r²SCAN ΔSCF run on low-density amorphous InGaZnO4 (5.24 g/cm³), Zn atom (neighbours O at 1.92, 1.95, 1.95 and 2.20 Å; nearest metal Zn at 2.83 Å), defect-free quenched configuration #8 (remark: not checked against measurements; a learned potential made the glass) finished: Zn 2p core-level binding energy shift relative to the Zn average in the defect-free film = -0.11 eV